Simulation summary

* monoclinic As₂Se₃ [C2/m, monoclinic], Cᵢ defect: HSE minimum C–As interatomic distance in charge state +4 1.94 Å, minimum C–Se interatomic distance in charge state +2 1.95 Å, minimum C–Se interatomic distance in charge state -2 1.90 Å